Computed values

Within a mean-field microkinetic model on optB88-vdW//rev-vdW-DF2 (worse than guessing on published processes), thermal atomic layer deposition of nickel on Ni(111) from allyl(cyclopentadienyl)nickel, then O$_2$, then NH$_3$ (doses: 10 Pa for 2 s then 100 Pa for 10 s then 100 Pa for 10 s, with 5 s purges) (remark: this model missed its lab check; the model has no sink for the precursor's carbon, so any that stays limits growth; saturation is unsure, as dense layers rebuild the surface; no growth of Ni, with solid C favoured; that may be false, as this functional puts deposition too far uphill) is found to have a net Ni deposition per ALD cycle at 100 °C of 0.00 atoms/nm² and a net Ni deposition per ALD cycle at 200 °C of 0.00 atoms/nm².